Calculated properties

| Compound | Symmetry | Case | Method | Remark | Result |
|---|---|---|---|---|---|
| cubic diamond (C) | - | substitutional Be neighboring substitutional Be (Be_C–Be_C), charge 0, spin 1, about C3v symmetry, nucleus: C with 3 C at 1.50 to 1.57 Å and 1 Be at 1.60 Å, 2.99 Å from the atom with the most spin, mean of 3 alike | HSE06 | - | isotropic ¹³C hyperfine coupling a 11.0 MHz; axial ¹³C hyperfine coupling b (A∥ = a + 2b) 4.75 MHz; net spin on the atom (in its Voronoi cell) 0.070 electrons; net s spin on the atom (in its PAW sphere) 0.005 electrons; net p spin on the atom (in its PAW sphere) 0.051 electrons |
| 4H-SiC | - | Be-for-Si substitution neighboring an Al-for-Si substitution (Be_Si–Al_Si), 4H polytype, charge -1, spin 1, on the hexagonal site of Si and the hexagonal site of Si, about C1 symmetry, nucleus: C with 3 Si at 1.86 to 1.88 Å and 1 Be at 1.90 Å, 3.2 Å from the atom with the most spin | HSE06 | the ground state is unsure | isotropic ¹³C hyperfine coupling a 26.3 MHz; axial ¹³C hyperfine coupling b (A∥ = a + 2b) 11.2 MHz; net spin on the atom (in its Voronoi cell) 0.247 electrons; net s spin on the atom (in its PAW sphere) 0.012 electrons; net p spin on the atom (in its PAW sphere) 0.143 electrons |
| wurtzite AlN | P63mc | C on N's site next to Zn on Al's site, charge -1, spin 1/2, about C3v symmetry, nucleus: C with 3 Al at 1.91 Å and 1 Zn at 2.12 Å, part of the defect and with the most spin | DD-PBE0 on HSE06 geometries | - | isotropic ¹³C hyperfine coupling a 22.6 MHz; axial ¹³C hyperfine coupling b (A∥ = a + 2b) 52.2 MHz; net spin on the atom (in its Voronoi cell) 0.595 electrons |
| alpha-Al2O3 | R-3c | C on Al's site next to Cl on O's site, charge +1, spin 1/2, about C1 symmetry, nucleus: C with 3 O at 1.35 to 1.41 Å, part of the defect and with the most spin | DD-PBE0 on HSE06 geometries | - | isotropic ¹³C hyperfine coupling a 620 MHz; axial ¹³C hyperfine coupling b (A∥ = a + 2b) 79.3 MHz; net spin on the atom (in its Voronoi cell) 0.699 electrons |
| Ge-I | - | substitutional S neighboring substitutional C (S_Ge–C_Ge), at the measured lattice, charge +1, spin 1/2, about C3v symmetry, nucleus: C with 3 Ge at 1.99 to 2.00 Å, part of the defect and with the most spin | DD-PBE0 on HSE06 geometries | - | isotropic ¹³C hyperfine coupling a 68.7 MHz; axial ¹³C hyperfine coupling b (A∥ = a + 2b) 46.8 MHz; net spin on the atom (in its Voronoi cell) 0.530 electrons |